First-principles data

SnGa₂₄Ge₅O₄₈ (space group No. 10) / r²SCANh / magnetic moment: 0.00 μ_B/atom
Hf₅Te₄ (space group No. 87) / r²SCAN+rVV10 / magnetic moment: 0.00 μ_B/atom
Ga₄NiSm (space group No. 63) / r2SCAN meta-GGA (remark: 4f moments left out) / magnetic moment: 0.00 μ_B/atom
Pb4MnSn11Te16 (space group Cm) / r²SCAN+rVV10 / magnetic moment: 0.00 μ_B/atom
Au₃AgS₂ (space group No. 166) / r2SCAN meta-GGA / magnetic moment: 0.00 μ_B/atom
Pd₇Li (space group No. 225) / r2SCAN meta-GGA (remark: the magnetic order is undecided) / magnetic moment: 0.20 μ_B/atom
Nb₂Ba₂O₇ (space group No. 12) / r2SCAN meta-GGA / magnetic moment: 0.00 μ_B/atom
VGaZn₂N₄ (space group No. 82) / r2SCAN meta-GGA / magnetic moment: 0.00 μ_B/atom
Ti₁₂ZnSr₇O₃₂ (space group No. 8) / HSE06 hybrid DFT / magnetic moment: 0.00 μ_B/atom
Ag₄In₃AlSe₈O₃₂ (space group No. 12) / r²SCANh / magnetic moment: 0.00 μ_B/atom
Ti₂FeMnO₆ (space group No. 1) / r2SCAN meta-GGA / magnetic moment: 0.00 μ_B/atom
InRh₂Si (space group No. 59) / r²SCAN+rVV10 / magnetic moment: 0.00 μ_B/atom
Sb₂AsSe (space group No. 8) / r²SCAN+D4 / magnetic moment: 0.00 μ_B/atom
Al₂MnSi (space group No. 102) / r2SCAN meta-GGA / magnetic moment: 0.00 μ_B/atom
CuAu-ordered GaInSb₂ (space group No. 115) / r²SCAN+rVV10 / magnetic moment: 0.00 μ_B/atom
RuSn₁₅Bi₁₆O₅₆ (space group No. 2) / r2SCAN meta-GGA (remark: the magnetic order is undecided) / magnetic moment: 0.02 μ_B/atom
Al₇Ag₈CaTe₁₆ (space group No. 82) / HSEsol / magnetic moment: 0.00 μ_B/atom
weberite-type TaY₃O₇ (space group No. 20) / r2SCAN meta-GGA / magnetic moment: 0.00 μ_B/atom
NbMg₂N₃ (space group No. 12) / HSE06 hybrid DFT / magnetic moment: 0.00 μ_B/atom
Mg7GaV8O16 (space group P-1) / r2SCAN meta-GGA / magnetic moment: 0.00 μ_B/atom
CuSi₆₄ (space group No. 166) / r2SCAN meta-GGA / magnetic moment: 0.00 μ_B/atom
SrAu2In2 (space group Pnma) / r²SCAN+rVV10 / magnetic moment: 0.00 μ_B/atom
In₄CdAs₄Se (space group No. 160) / HSE06 hybrid DFT / magnetic moment: 0.00 μ_B/atom
Ga₃Cu₂Sm₃ (space group No. 63) / r2SCAN meta-GGA (remark: 4f moments left out) / magnetic moment: 0.00 μ_B/atom
Ti3Cu2 (space group I4/mmm) / revTPSS / magnetic moment: 0.00 μ_B/atom
Dy5Si2BO13 (space group Pm) / r2SCAN meta-GGA (remark: 4f moments left out) / magnetic moment: 0.00 μ_B/atom
silicon disulfide (SiS₂) (space group No. 186) / vdW-DF-cx / magnetic moment: 0.00 μ_B/atom
GaNdTe₂ (space group No. 11) / r2SCAN meta-GGA (remark: 4f moments left out) / magnetic moment: 0.00 μ_B/atom
BaSi₂O₂N₂ (space group No. 60) / r²SCAN+rVV10 / magnetic moment: 0.00 μ_B/atom
Ag₃₂NbY₃₁ (space group No. 229) / r2SCAN meta-GGA (remark: the magnetic order is undecided) / magnetic moment: 0.04 μ_B/atom
Ho₄O₄S₃ (space group No. 38) / r²SCAN+rVV10 (remark: 4f moments left out) / magnetic moment: 0.00 μ_B/atom
PtTi₆Sb (space group No. 200) / r2SCAN meta-GGA (remark: the magnetic order is undecided) / magnetic moment: 0.00 μ_B/atom